triclinic FeK<sub>3</sub>Te<sub>2</sub>O<sub>9</sub> in P-1 / DFT-r2SCAN / density: 4.22 g/cm³ / energy above competing phases: -3 meV/atom / cohesive energy: 4.01 eV/atom
NaAlB2O5 in Cc / DFT-r2SCAN / density: 2.24 g/cm³ / energy above competing phases: 56 meV/atom / cohesive energy: 6.16 eV/atom
monoclinic ordered TaSb<sub>0.25</sub>As<sub>0.75</sub> in C2, spin-restricted / DFT-r2SCAN / density: 12.13 g/cm³ / cohesive energy: 5.79 eV/atom / states at Fermi level: 0.10 per eV per atom
half-Heusler PbPdZr / DFT-r2SCAN / density: 10.07 g/cm³ / energy above competing phases: -107 meV/atom / cohesive energy: 4.84 eV/atom
cubic Rb<sub>2</sub>GeCl<sub>6</sub> in Fm-3m / r2SCAN+rVV10 / density: 3.20 g/cm³ / energy above competing phases: -52 meV/atom / cohesive energy: 3.22 eV/atom
3R-MoSeS in R3m / r2SCAN+rVV10 / density: 5.96 g/cm³ / energy above competing phases: 7 meV/atom / cohesive energy: 4.79 eV/atom
monoclinic Au<sub>3</sub>CsP<sub>6</sub> in P2/m / DFT-r2SCAN / density: 6.11 g/cm³ / energy above competing phases: -32 meV/atom / cohesive energy: 3.45 eV/atom
cubic Ba<sub>3</sub>Ge<sub>4</sub>Se in P-43m / r2SCAN+rVV10 / density: 4.85 g/cm³ / energy above competing phases: 163 meV/atom / cohesive energy: 4.12 eV/atom
orthorhombic N<sub>3</sub>S<sub>4</sub>Cl in Cmcm / DFT-r2SCAN / density: 2.01 g/cm³ / energy above competing phases: 418 meV/atom / cohesive energy: 3.08 eV/atom
rhombohedral LiMnPO<sub>4</sub>·6H<sub>2</sub>O in R3 / r2SCAN+U+rVV10 / density: 2.16 g/cm³ / energy above competing phases: 25 meV/atom
cubic Be<sub>15</sub>Ni<sub>8</sub>Ta<sub>6</sub> in Fm-3m / DFT-r2SCAN / density: 9.35 g/cm³ / energy above competing phases: -70 meV/atom / cohesive energy: 5.32 eV/atom / states at Fermi level: 0.31 per eV per atom
tetragonal CuTlSe<sub>2</sub> in I-42d / r2SCAN+rVV10 / density: 7.00 g/cm³ / energy above competing phases: 10 meV/atom / cohesive energy: 3.25 eV/atom / states at Fermi level: 0.02 per eV per atom; vs measured: density 7.11 g/cm³ (chalcopyrite, low-temperature form)
NaRhF6 in I-4m2 / DFT-r2SCAN / density: 3.40 g/cm³ / energy above competing phases: 61 meV/atom / cohesive energy: 3.41 eV/atom
cubic Mn<sub>7</sub>LaO<sub>12</sub> / DFT-r2SCAN / density: 5.73 g/cm³ / energy above competing phases: 5 meV/atom / cohesive energy: 5.35 eV/atom / states at Fermi level: 0.15 per eV per atom
NaCuFe2S4 in P21 / DFT-r2SCAN / density: 3.37 g/cm³ / energy above competing phases: 24 meV/atom / cohesive energy: 3.96 eV/atom
rhombohedral LaCsSe<sub>2</sub> in R-3m / DFT-r2SCAN / density: 4.89 g/cm³ / energy above competing phases: -118 meV/atom / cohesive energy: 4.51 eV/atom